O vacancy with added H near the amorphous Al2O3/amorphous InGa3Zn2O8 interface, z = 0.7 Å into amorphous Al2O3, with z = 0 at interface 1 by HSE06 (remark: one site in one model; shallow levels aren't counted; the passivant doesn't stay bonded at the defect; includes a wider rearrangement of the stack) => charge state stable throughout the band gap of amorphous InGa3Zn2O8 3 e
W_Ga near the a-HfO2/a-InGa3Zn2O8 interface, z = 1.5 Å into amorphous InGa3Zn2O8, with z = 0 at interface 1 by HSE06 (remark: one site in one model; shallow levels aren't counted; includes a wider rearrangement of the stack) => charge state stable throughout the band gap of amorphous InGa3Zn2O8 3 e